DFT results

With r2SCAN + Kubo-Greenwood on PBEsol geometries, we obtain for randomly distributed substitutional Ru on Cu sites in CuAl₂ in I4/mcm (6.2 per 100 lattice sites, or 19% of the Cu sites, atoms at rest, averaged over directions) a residual electrical resistivity of 35.4 μΩ·cm and a ρ_res/c (c = defect concentration) of 5.7 μΩ cm per % of sites.
With r2SCAN + Kubo-Greenwood on PBEsol geometries, we obtain for randomly distributed substitutional W on Ni sites in NiSi in Pnma (3.1 per 100 lattice sites, or 6% of the Ni sites, atoms at rest, averaged over directions) a residual electrical resistivity of 74.8 μΩ·cm and a ρ_res/c (c = defect concentration) of 24 μΩ cm per % of sites.